According to HSE03, the (10-10) Co2Fe7 surface (space group P-3m1, trigonal) (3.4 Å thick film) has a density of states N(E) averaged over approximately EF ± 0.2 eV of 0.363 states/eV per atom, a spin polarization P close to the Fermi level of -21.07 % and a largest atomic spin magnetic moment of 3.228 μ_B.
According to v2-sregTM, the (001) In2OSc4 surface (space group I4/mmm, tetragonal) (15.1 Å thick film) has a density of states N(E) averaged over approximately EF ± 0.2 eV of 0.542 states/eV per atom.
At the r2SCAN level, the (110) Ir3Ru2Zn surface (space group P4/mmm, tetragonal) (3.8 Å thick film) shows a density of states N(E) averaged over approximately EF ± 0.2 eV of 1.656 states/eV per atom.
According to HSEsol, the (110) AgBi2CuIn2 surface (space group F222, orthorhombic) (4.8 Å thick film) has a density of states N(E) averaged over approximately EF ± 0.2 eV of 0.203 states/eV per atom.
At the WC level, the (100) surface of Nb4Pt (space group Fmmm) (5.2 Å film) (remark: doubtful) shows a density of states N(E) averaged over approximately EF ± 0.2 eV of 0.990 states/eV per atom.
At the r²SCAN+D3(BJ) level, a two-dimensional (2D) nanosheet of PdF4 (palladium tetrafluoride) (space group Cmce, orthorhombic) (number of layers: 1) shows a density of states N(E) averaged over approximately EF ± 0.2 eV of 0.478 states/eV per atom.
At the BEEF-vdW level, a (100) film of YAu (about 11 Å thick, with Pd for the outermost Au) shows a density of states N(E) averaged over approximately EF ± 0.2 eV of 0.665 states/eV per atom.
At the PBEsol level, the (100) Al2Cu5Si surface (space group I4/mmm, tetragonal) (7.5 Å thick film) (remark: doubtful: the cells may differ in a second way, such as a distortion that only some of them made, so their differences needn't come from the stated change) shows a density of states N(E) averaged over approximately EF ± 0.2 eV of 0.280 states/eV per atom.
At the PBEsol level, LaMg5Y2 (space group I4/mmm, tetragonal) shows a density of states N(E) averaged over approximately EF ± 0.2 eV of 0.837 states/eV per atom, a Hill shear modulus of 24.70 GPa, a Hill-averaged Young's modulus of 61.69 GPa, a second-order elastic constant C11 of 82.16 GPa, a second-order elastic constant C12 of 5.36 GPa and a second-order elastic constant C13 of 33.80 GPa.
According to HSE06, the (110) CN4Ti5 surface (space group I4/mmm, tetragonal) (4.2 Å thick film) has a density of states N(E) averaged over approximately EF ± 0.2 eV of 0.348 states/eV per atom.
At the HSE12 level, a (10-10) slab of Mg2Ge (magnesium germanide) (space group P-62m, hexagonal) (18.5 Å thick film) shows a density of states N(E) averaged over approximately EF ± 0.2 eV of 0.128 states/eV per atom.
At the vdW-DF-cx level, the (10-10) In5NiY3 surface (space group P-62m, hexagonal) (12.8 Å thick film) shows a density of states N(E) averaged over approximately EF ± 0.2 eV of 0.552 states/eV per atom.
According to rev-vdW-DF2, AuRu2Y3 (space group P4/mmm, tetragonal) has a density of states N(E) averaged over approximately EF ± 0.2 eV of 0.534 states/eV per atom.
According to HSE06, the (100) AgAuCa6 surface (space group I4/mmm, tetragonal) (5.2 Å thick film) has a density of states N(E) averaged over approximately EF ± 0.2 eV of 0.746 states/eV per atom.
At the vdW-DF3-opt2 level, the (100) Ge2HfTa2 surface (space group P4/mbm, tetragonal) (10.4 Å thick film) shows a density of states N(E) averaged over approximately EF ± 0.2 eV of 0.722 states/eV per atom.
According to r2SCAN, the (110) HfSi4Ti surface (space group F222, orthorhombic) (6.3 Å thick film) has a density of states N(E) averaged over approximately EF ± 0.2 eV of 0.479 states/eV per atom.